DFT results

WMo2ReSe8 (P-6m2, #187), (0001) in-plane biaxial strain of +1%; PBE+D3(BJ) (remark: doubtful: the average over energy may be far from the value at the Fermi level itself, and can even change the other way); density of states within about 0.4 eV of the Fermi level: 0.260 states/eV per atom
GeHf2N4 (Pm, #6); DFT-PBE (remark: doubtful); mean electron effective mass: 0.41 m_e
VFeP2S6 (C2, #5); DFT-PBEsol; net magnetic moment: 0.10 μB/atom
HfSSe, atomically thin sheet, +1.6% equibiaxial in-plane strain; DFT-r2SCAN; electron affinity: 5.02 eV
Ga2Al3P5 (I-4m2, #119); DFT-PBE (remark: without LO-TO splitting); highest zone-center phonon frequency: 458 cm-1
InGa3Se2S2 (P3m1, #156), external pressure of 1.5 GPa; HSE06@PBE; calculated band gap: 1.73 eV
GaBAsSb (Pmm2, #25), under uniaxial strain of -1.5% in the [100] direction; r²SCAN+D4; density of states within about 0.2 eV of the Fermi level: 0.047 states/eV per atom
Ta2MoIn (Fm-3m, #225); DFT-PBE; formation energy: 0.27 eV/atom